Computed values

## 4H-Ge (P63/mmc)
r2SCAN results
mass density: 5.29 g/cm³
energy relative to competing phases: 8 meV atom⁻¹
cohesion energy: 3.87 eV per atom
observed: Ge (Fd-3m): cohesive energy 3.87 eV per atom (bulk 3D crystal); Ge (diamond, Fd-3m): density 5.35 g/cm³ (293 K)

## Mg2NdSi2 (P4/mmm)
r2SCAN results
mass density: 3.95 g/cm³
energy relative to competing phases: -6 meV atom⁻¹
D(EF): 0.28 per eV per atom

## Ag2BaGeSe4 (I222)
r²SCAN+rVV10 results
mass density: 5.84 g/cm³
energy relative to competing phases: -19 meV atom⁻¹
cohesion energy: 3.77 eV per atom
observed: density 5.821 g/cm³ (orthorhombic, X-ray density)

## KMnCl3 (Pnma)
r²SCAN+U results
mass density: 2.70 g/cm³
energy relative to competing phases: -17 meV atom⁻¹
observed: KMnCl3 (tetragonal perovskite): density 2.67 g/cm³ (flotation in toluene)

## CdMgTe2 (I-42d)
PBE results
mass density: 4.61 g/cm³
energy relative to competing phases: 3 meV atom⁻¹
cohesion energy: 2.44 eV per atom

## BiSF (P213)
PBE results
mass density: 6.67 g/cm³
energy relative to competing phases: 38 meV atom⁻¹
cohesion energy: 3.49 eV per atom

## IReSe (I-4m2)
optB86b-vdW results
mass density: 9.04 g/cm³
energy relative to competing phases: 357 meV atom⁻¹

## OsPTe (P21/c)
PBE results
mass density: 10.10 g/cm³
energy relative to competing phases: -62 meV atom⁻¹
cohesion energy: 5.12 eV per atom